Computed values

GGA-PBEsol gives Mo3CrN4 (molybdenum chromium nitride) (space group P2/m) (under biaxial strain of +3% in the (001) plane) (remark: doubtful) a unit-cell parameter a of 4.989 angstrom, a b of 2.888 angstrom, a unit cell dimension c of 5.426 angstrom, a crystal density of 8.410 g/cm3, a mean nearest-neighbour distance of 2.120 angstrom and a shortest Mo nearest-neighbour distance of 2.131 angstrom.

GGA-PBE predicts that Sc2AlGaO6 (scandium aluminum gallium oxide) (space group Cm) (under biaxial strain of -1.2% in the (010) plane) has a unit-cell parameter a of 11.81 angstrom, a b of 3.110 angstrom, a unit cell dimension c of 6.331 angstrom, a crystal density of 4.217 g/cm3, a mean nearest-neighbour distance of 1.932 angstrom and a shortest Ga nearest-neighbour distance of 1.865 angstrom.

GGA-PBE predicts that KNaPbN2 (space group P-4m2) has a unit-cell parameter a of 4.101 angstrom, a unit cell dimension c of 6.442 angstrom, a crystal density of 4.557 g/cm3, a mean nearest-neighbour distance of 2.466 angstrom, a shortest Pb nearest-neighbour distance of 2.355 angstrom and a longest Pb–neighbour distance in the first coordination sphere of 2.355 angstrom.

GGA-PBEsol gives CdZnGeO4 (space group Imma) (under biaxial strain of +1% in the (010) plane) a unit-cell parameter a of 6.043 angstrom, a b of 6.016 angstrom, a unit cell dimension c of 8.987 angstrom, a crystal density of 6.392 g/cm3, a mean nearest-neighbour distance of 1.972 angstrom and a shortest O nearest-neighbour distance of 1.883 angstrom.